When Mo$_8$Be$_4$Li$_5$Si$_{12}$N$_{32}$ [C2/m] is calculated with r²SCAN+rVV10, the mean specific surface energy of the Wulff polyhedron is 0.99 J m⁻², the fractional area of the dominant set of symmetry-equivalent faces on the Wulff polyhedron is 78 %, the flatness of the equilibrium crystal shape is 6.21, the particle elongation (Gibbs–Wulff construction) is 1.04, the equilibrium morphology sphericity is 0.55 and the 5 nm particle formation energy is -0.968 eV/atom.

When Ga$_3$NiYCa [Pmmn] is calculated with r2SCAN, the net magnetization is 0.00 Bohr magnetons per atom.

When RhMn$_3$La$_2$P$_4$ [P$\bar{4}$m2] is calculated with r2SCAN, the formation energy E$_f$ of the most favorable swap defect between two different elements is -0.25 eV.

When Hf$_9$Y$_{20}$N$_{32}$ [R32] is calculated with HSE06, the theoretical lowest direct bandgap is 1.70 eV, the density is 7.38 g/cm3 and the decomposition energy (negative if stable) is 60 meV per atom.